Y3Ir (space group Pnma) / r2SCAN / average volume per atom 27.2 Å3/atom
Ga8Te12S3 (space group C2/c) / r2SCAN+rVV10 / average volume per atom 28.4 Å3/atom
ScAsO3 (space group R3c) / r2SCAN / average volume per atom 12.5 Å3/atom
LiSc2O3 (space group C2/m) / r2SCAN / average volume per atom 10.3 Å3/atom